Formula & Theory & Segregation energy from the bulk [eV] & Shift of the electron barrier [eV] \\
\hline
As_Si in the film at the a-Ti$_{0.50}$Si$_{0.50}$/Si interface (sample 6, site 1, neighbors: 2 Ti, 4 Si) & r2SCAN (our DFT code, on VASP's structure) & -0.51 & -0.128 \\